DFT results

r2SCAN predicts that V$_{2}$Mn$_{3}$CoGa$_{2}$ (space group R3m) has a net magnetization of 1.0 Bohr magnetons per atom.
r2SCAN+rVV10 shifted to the HSE06 gap predicts that CsRbTl$_{2}$Cl$_{8}$ (space group I$\bar{4}$) has an E$_{onset}$ (direct absorption, α = 1/μm) of 3.87 eV, a calculated optical absorption onset relative to E$_{g}$ of 0.01 eV, an E$_{onset}$ (direct absorption, α = 10/μm) of 4.18 eV, a coefficient of direct absorption for 589 nm light of 0.00 per μm and an ideal PCE at 0.5 μm absorber thickness (direct transitions only) of 0.1 %.
r2SCAN gives Zr$_{2}$NbPt (space group P4/mmm) a worst-axis ρ$_{0λ}$ of 13.5 ×10⁻¹⁶ Ω m².
r2SCAN predicts that TaAlB (space group Cmcm) has a spectral position of the reflectivity minimum of 720 nm and a dip reflectivity R$_{dip}$ of 37 %.